Calculated properties

Crystal	Symmetry	System	Method	Remark	Result
ligand redistribution MoOF4(g) + SiH2I2(g) → MoOF3I(g) + SiH2FI(g)	-	-	transition-state theory with Eckart tunneling on PBE0-D3(BJ)//ωB97X-D3(BJ)	not checked against measurements; part of the path wasn't followed, so the barrier may be higher	log10(k_∞/cm³ molecule⁻¹ s⁻¹) at 100 °C -21.8; log10(k_∞/cm³ molecule⁻¹ s⁻¹) at 200 °C -20.4; log10(k_∞/cm³ molecule⁻¹ s⁻¹) at 300 °C -19.4; log10(k_∞/cm³ molecule⁻¹ s⁻¹) at 400 °C -18.7
0.25 ML O(fcc)/Ir(111)-(2×2)	-	surface Ir atom (bonded to 9 Ir, and to O and C of the adsorbate; 1.3 Å below the adsorbate-free surface's top heavy atom) beside reacted Cr(CO)6 (split into C4CrO4 (on Ir), CO2 (with O from the slab, with no bond to the surface) and CO (on Ir)), adsorbate coverage of 0.98 per nm²	RPBE ΔSCF on r2SCAN+rVV10 geometries	its lab check passed, but had no case like this; other products may be lower	Ir 4f7/2 binding energy (referenced to the Fermi level, calibrated to one measured line) 60.49 eV; binding energy offset of the iridium 4f7/2 photoemission peak from the substrate's own peak -0.32 eV
amorphous Ga2O3 (a-Ga2O3)	-	Ga atom (neighbours O at 1.79, 1.83, 1.86 and 2.03 Å; nearest metal Ga at 3.07 Å; 2.4 Å from the defect) at interstitial H (charge +1; as a hydroxyl; nearest metals Ga at 2.4 Å, Ga at 2.4 Å, Ga at 2.6 Å, Ga at 2.7 Å and Ga at 3.4 Å)	HSE06 ΔSCF on r2SCAN geometries	not checked against measurements; a learned potential made the glass; without the cell's charged background, about 0.2 eV higher per unit of positive charge	Ga 2p core-level binding energy shift relative to the Ga average in the defect-free film 0.81 eV
aqueous conversion of [MoO4]²⁻ to [MoO3(C6H5O)(OH)]²⁻ by uptake of one neutral C6H6O molecule	-	ligand, in any protonation state: phenolate	PBE0-D3(BJ)/SMD//B3LYP-D4 with no outer waters	not checked against measurements, and ωB97M-V/SMD's mean absolute error on binding constants is 9.3 log units	log K value for the reaction at 25 °C -8.3
hydroxylated h-La2O3(0001) slab carrying 10.0 OH groups per nm²	-	band of the bend of OH bonded to three La (mixed with the bend of OH bonded to two La; the 3rd highest in wavenumber of 3 such; 5 modes per cell) at the reacting site before the step O-H* + MoO2Cl2 → O-MoO2Cl* + HCl, simulation cell of 1.2 nm²	r2SCAN+rVV10	such values missed their lab check in r2SCAN+rVV10; one of several forms of this termination; less sure, as it couples to atoms that were held	lowest harmonic normal-mode frequency within the band 500 1/cm; highest harmonic frequency in the band 584 1/cm; harmonic vibrational wavenumber for light polarised along the surface normal 538 1/cm; harmonic frequency for in-plane polarization 530 1/cm
amorphous In-Ga-Zn oxide (In:Ga:Zn = 3:2:1)	-	O atom (bonded to 1 In and 2 Ga; 3.94 Å from the defect) at an O vacancy with two H 2.1 and 4.1 Å away (charge +2; as one H on metal and a hydroxyl; the missing O was bonded to 1 In and 2 Ga; the metals nearest to the vacant site are Ga at 2.4 Å, In at 2.5 Å, Ga at 2.6 Å, In at 3.2 Å and In at 3.3 Å)	r2SCAN meta-GGA	not checked against measurements; a learned potential made the glass; without the cell's charged background, about 0.2 eV higher per unit of positive charge; with the core hole its sign may differ	initial-state contribution to the O 1s binding energy shift from the average over O atoms in the defect-free film 0.23 eV; ΔE_B(O 1s, initial state) with respect to the same site in the defect-free cell 0.14 eV
amorphous Ga-Zn oxide (Ga:Zn = 1:2)	-	Zn atom (bonded to 4 O; 2.66 Å from the defect) at an O vacancy (charge +2; the missing O was bonded to 3 Zn; nearest metals Zn at 2.1 Å, Zn at 2.7 Å, Zn at 2.7 Å, Ga at 3.2 Å and Zn at 3.3 Å)	HSE06 on r2SCAN geometries	such values missed their lab check; a learned potential made the glass; includes a lasting rearrangement of the glass	zinc-67 quadrupolar coupling C_Q -25.0 MHz
In-Ga-Zn oxide (amorphous, 2:1:3 metal atomic ratio)	-	O atom (bonded to 2 In, 1 Ga and 1 Zn; to 1 In, 1 Ga and 1 Zn without the defect; 3.76 Å from the defect) at interstitial H (charge -1; as a hydroxyl; nearest metals Ga at 2.3 Å, Zn at 2.6 Å, Ga at 2.6 Å, In at 2.8 Å and In at 2.8 Å)	r2SCAN meta-GGA	such values missed their lab check; a learned potential made the glass; metals trap two of the electrons, and in HSE06 such forms are almost never as stable as charge +1; includes a lasting rearrangement of the glass	C_Q(¹⁷O) 1.23 MHz; η_Q 0.78
XeF2 on Si(100)-(2×1) where every dimer carries one NH2 on one atom and one H on the other, the NH2 always on the same side of the row	-	intact molecule, surface coverage 0.85 nm^-2	RPBE-D3//r2SCAN+rVV10	not checked against measurements; at best metastable, as a reacted form is lower in r2SCAN+rVV10	adsorption energy (negative if bound) -0.28 eV
combined attack of H3PO4 and H3O⁺ on a Si(OH)3-OSi(OH)3 cluster representing SiO2 with Si–O bond rupture in aqueous medium	-	3 more waters included explicitly, 1 mol dm⁻³ etchant with its components already associated, proceeds associatively, not by the lowest path found	LC-ωPBE-D3(BJ)/SMD//B3LYP-D4	this method missed its lab check	activation free energy at 25 °C (largest rise from the reactants or any earlier minimum) 77.3 kJ/mol
cubic BN	-	Au_{B}	G0W0@r2SCAN + r2SCAN relaxation energies	not converged with the cell's size; spin-orbit coupling matters here, and is left out; less sure for a partly filled d or f shell; the host's gap may be too narrow; not checked against measurements	(-/2-) CTL above the VBM 4.12 eV
In-Ga-Zn oxide (amorphous, 4:1:1 metal atomic ratio)	-	O atom (bonded to 2 In and 1 Ga; 3.18 Å from the defect) at interstitial H (charge -1; as H on metal; nearest metals In at 1.8 Å, In at 3.1 Å, In at 3.4 Å, In at 3.5 Å and In at 3.5 Å)	r2SCAN meta-GGA	not checked against measurements; a learned potential made the glass; usually not the lowest form at this charge; without the cell's charged background, about 0.2 eV higher per unit of positive charge; with the core hole its sign may differ	initial-state contribution to the O 1s binding energy shift from the average over O atoms in the defect-free film -0.21 eV; ΔE_B(O 1s, initial state) with respect to the same site in the defect-free cell -0.18 eV
m-HfO2	-	Fe_{i}, total magnetic moment 2 μB for q = 0 and 1 μB for q = -1	r2SCAN meta-GGA	such energies were too low in their lab check	E_abs for electron photoemission to the conduction band from q = -1 (vertical) 1.37 eV
ordered AlSb0.5As0.5	P-4m2	Ca_{Al}, ordered alloy, elemental reference states for all atomic chemical potentials	HSE06 hybrid DFT	a lower state may be missing; not checked against measurements	defect formation energy at mid-gap 0.32 eV; ground-state defect charge for E_F − E_V = E_g/2 -1 e; ΔE_f(q = +1) with the Fermi energy at the VBM 0.53 eV; ΔE_f(q = -1) with the Fermi energy at the VBM 0.99 eV
W5Si3	I4/mcm	W5Si3-type phase, under pure shear stress on (110) along [1-11]	DFT (PBEsol)	-	shear component of the Cauchy stress at an imposed shear strain of 1.4% 1.98 GPa; shear component of the Cauchy stress at an imposed shear strain of 3.5% 4.91 GPa; shear component of the Cauchy stress at an imposed shear strain of 7% 9.49 GPa; shear component of the Cauchy stress at an imposed shear strain of 10.5% 13.4 GPa; shear component of the Cauchy stress at an imposed shear strain of 14% 16.1 GPa; shear component of the Cauchy stress at an imposed shear strain of 17.5% 17.6 GPa
hydrogen interstitial defect in a-In-Sn-O, In/Sn = 9/1	-	sample #6 (153 atoms), Fermi level at the CBM, relative to ½H2	HSE06 (relaxed in HSE06)	a learned potential made the glass; not checked against measurements; includes a lasting rearrangement of the glass	formation energy of the charge -1 defect at its most stable site as an OH group with two electrons trapped alongside 0.23 eV
one Pb atom on free-standing monolayer 1H-MoSe2 with one Se vacancy in the upper face	-	-	RPBE on r2SCAN+rVV10 geometries	the same calculation in r2SCAN+rVV10 missed its lab check	most favorable site energy, adatom on the perfect sheet as reference -1.86 eV; energy relative to an adatom on the pristine sheet at the transition state for passing through 4.53 eV
first transition state of H2O2-mediated Sc-O bond cleavage in the Sc2O3 cluster model Sc(OH)F(H2O)-OSc(OH)2(H2O) in water, keeping the O-O bond of H2O2 intact	-	3 further explicit waters, etchant at 1 mol/L, a path on which the metal first binds the new group; at this point: Sc-O forms	B3LYP-D4/C-PCM	-	Sc-O bond distance (bond to the leaving group) 2.057 angstrom; magnitude of the imaginary wavenumber 73 1/cm; incipient Sc–O bond length 2.951 angstrom; forming bond–leaving group bond angle 69 °
single Cu adatom at a triangular-microfacet step edge (B step) on the (111) face of Pd	-	-	transition-state theory on r2SCAN+rVV10 with PBEsol's prefactor	this method missed its lab check on barriers; the slab's magnetism may be an artefact	periphery-diffusion hopping rate per path along the foot of the step at 25 °C 1e+06 s⁻¹; periphery-diffusion hopping rate per path along the foot of the step at 100 °C 1.9e+07 s⁻¹; periphery-diffusion hopping rate per path along the foot of the step at 250 °C 5.6e+08 s⁻¹; periphery-diffusion hopping rate per path along the foot of the step at 400 °C 3.6e+09 s⁻¹
OsAl	Pm-3m	K_{Al}	r2SCAN meta-GGA	not checked against measurements	dissolution energy of K with elemental bulk K and Al as reference states 8.89 eV
TS2 of Zr–N bond breaking by HCl(aq), Zr(OH)3–NHZr(OH)3 model cluster of an oxidized Zr nitride surface	-	3 further explicit waters, etchant at 1 mol/L, its parts already together, a path on which the metal first binds the new group; at this point: Zr-N breaks	ωB97M-V/SMD//B3LYP-D4	-	Wiberg bond index of the Zr–N bond to the leaving group 0.04; q_IAO(central Zr) 1.68 e; charge of the departing N atom in the intrinsic atomic orbital basis -0.95 e
pristine Cu(111)	-	Si atom (bonded to 3 H and N, and to 2 Cu of the surface) of intact adsorbed SiH3(NEt2), adsorbate coverage of 1.14 per nm²	RPBE ΔSCF on r2SCAN+rVV10 geometries	not checked against measurements	core-level Si 2p3/2 binding-energy shift (relative to Si bonded to 3 H and N in gaseous SiH3(NEt2), after adding the adsorbate-free surface's work function) -1.29 eV
HiPr-amd adsorbed on Al/Cu-terminated η2-CuAl(001) (axes b < c < a)	-	HiPr-amd: N,N'-diisopropylacetamidine	r2SCAN+rVV10//rev-vdW-DF2	the same calculation in rev-vdW-DF2 missed its lab check	adsorption energy E_ads (negative = bound) -2.04 eV; formation energy (gas-phase references: CH4, NH3, H2) 5.56 eV
a-InGaZnO4 (6.9 OH/nm²)	-	C atom (in C2H5Ga; bonded to 3 H and C) of the adsorbed product of the step O-H* + O-GaEt2* → (O)2GaEt* + C2H6 (earlier: GaEt3 binds at O-H and loses Et as C2H6), adsorbate coverage of 0.86 per nm²	r2SCAN ΔSCF on r2SCAN+rVV10 geometries	not checked against measurements; one small patch, and a learned potential made the glass; the surface is metastable, as it has a lower form; the product may have lower forms	ΔBE(C 1s) vs. C bonded to 3 H and C in GaEt3(g) -1.02 eV; initial-state part of the C 1s shift (relative to C bonded to 3 H and C in gaseous GaEt3) -0.04 eV; screening part of the C 1s XPS binding-energy shift relative to C bonded to 3 H and one C in gas-phase TEGa -0.98 eV
Br2 on clean monoclinic ZrO2(-111)	-	coverage 0.75 per nm², reacted: split into Br (on Zr) and Br (on O and Zr), 1 Br-Br bond opened	RPBE-D3//r2SCAN+rVV10	not checked against measurements; other products may be lower	reactive adsorption energy from the gas (negative if exothermic) -0.60 eV
MoCo2B4	Immm	-	r2SCAN + Boltzmann transport	this method missed its lab check	λ_a at 295 K, electron mean free path from (ρλ)_a/ρ_ph,a 12.9 nm; EMFP at 295 K, ∥ b (ρλ product / phonon-limited resistivity) 12.8 nm; electron mean free path λ along c at 295 K, from the ρλ product and the phonon-limited resistivity 15.0 nm; λ_e along a (current-weighted, T = 295 K) 14.8 nm; current-weighted electron mean free path along the b axis at 295 K 14.3 nm; current-weighted electron MFP along c at 295 K 16.1 nm
gaseous SiBr3	-	name: tribromosilyl radical	G0W0@ωB97X-D3(BJ)//ωB97X-D3(BJ)	not checked against measurements	binding energy of occupied level 1, counted from the highest, with levels of like energy grouped 8.9 eV; binding energy of occupied level 2, counted from the highest, with levels of like energy grouped 10.9 eV; binding energy of occupied level 3, counted from the highest, with levels of like energy grouped 11.2 eV; binding energy of occupied level 4, counted from the highest, with levels of like energy grouped 11.8 eV; binding energy of occupied level 5, counted from the highest, with levels of like energy grouped 12.3 eV; binding energy of occupied level 6, counted from the highest, with levels of like energy grouped 12.8 eV
4H-SiC	-	As_{Si}–Be_{Si} complex, 4H polytype, charge -1, on the Si site with 4 C at 1.89 to 1.90 Å, atom: Be with 4 C at 1.88 to 1.91 Å, part of the defect	r2SCAN ΔSCF	such values missed their lab check, which had only other elements	ΔE_B(Be 1s) relative to Be_Si (q = -2) 0.41 eV
F2 on chlorinated rutile TiO2(110) (2.6 terminal Cl and 2.6 bridging Cl per nm²)	-	intact molecule, surface coverage 0.87 nm^-2	RPBE-D3//r2SCAN+rVV10	not checked against measurements; depends on the slab's thickness; at best metastable, as a reacted form is lower in r2SCAN+rVV10	adsorption energy (negative if bound) -0.10 eV
alpha-cristobalite SiO2 (101) surface carrying 4.9 × 10¹⁴ single silanols/cm²	-	band of the O-H stretch of weakly hydrogen-bonded OH bonded to Si (the higher in wavenumber of 2 such; 2 modes per cell) at the reacting site before the step O-H* + Mo(NtBu)2(NMe2)2 → O-Mo(NtBu)2(NMe2)* + HNMe2, simulation cell of 1.6 nm²	rev-vdW-DF2	not checked against measurements	IR intensity per cell with the field normal to the surface 5.0 km/mol
a 6-atom Au cluster on β-Si3N4(10-10) with 4.5 NH2 and 4.5 NH per nm²	-	lowest heaped or upright form	r2SCAN+rVV10	-	closest Au···Au contact within the cluster 2.52 angstrom; minimum distance to surface N atoms 2.12 angstrom; cluster charge by Bader (QTAIM) partitioning -0.51 e; Hirshfeld net spin population N↑ − N↓ of the cluster 0.0 μ_B; cluster–substrate binding energy excluding the relaxation of the detached cluster (positive = bound) 5.87 eV
adsorbed HCOO on Me-amd-precovered (2.4 nm⁻²) Ru(10-15)	-	1.69 nm² cell, Me-amd: N,N'-dimethylacetamidinate	r2SCAN+rVV10//rev-vdW-DF2	the same calculation in rev-vdW-DF2 missed its lab check on clean surfaces	formation energy (gas-phase references: H2O, CH4, H2) 0.65 eV